Computed values

Task: estimate the GGA-PBEsol result for Ag2CuAl (space group P4mm).
Answer: softest optical mode frequency at q = 0 (negative if unstable) 104.0 1/cm, phonon-limited basal-plane resistivity at 300 K 5.419 μΩ·cm, c-axis electron-phonon resistivity at 300 K 6.330 μΩ·cm, EPC constant λ 0.272 and electronic mean free path ℓ at 300 K 17.90 nm

Q: What does PET-OMat-S (machine-learned potential) give for ordered Mg2.5Cd0.5Zn2Sn (space group I4/mmm) (+0.8% biaxial strain parallel to (001))?
A: The softest optical mode frequency at q = 0 (negative if unstable) is 30.56 1/cm.

Task: estimate the GGA-PBEsol result for PbSi3O8 (space group P2/m).
Answer: softest optical mode frequency at q = 0 (negative if unstable) 130.2 1/cm, directionally averaged lattice thermal conductivity κL at 300 K 13.52 W/m-K and isotopically pure lattice thermal conductivity κ_pure at 300 K, averaged over x, y and z 13.58 W/m-K

Q: What does GGA-PBEsol give for Ga5AlN2P4 (space group P3m1) (+1.6% biaxial strain in the (11-20) plane, other dimensions held)?
A: The softest optical mode frequency at q = 0 (negative if unstable) is 50.21 1/cm.